{"formula": "InGaZnO₄ (amorphous, low density, 5.53 g/cm³)", "case": "Zn atom (bonded to 4 O and 1 H; to 4 O without the defect; 2.18 Å from the defect) at interstitial H (charge -1; as H on metal; nearest metals In at 1.9 Å, In at 2.0 Å, Zn at 2.2 Å, Ga at 3.2 Å and Zn at 3.3 Å)", "xc": "r2SCAN", "remark": "not checked against measurements; a learned potential made the glass; usually not the lowest form at this charge; without the cell's charged background, about 0.2 eV higher per unit of positive charge; with the core hole its sign may differ", "initial-state Zn 1s binding-energy shift (relative to its element's mean in the defect-free film) [eV]": 0.21, "initial-state Zn 1s binding-energy shift (relative to the same atom without the defect) [eV]": -0.08}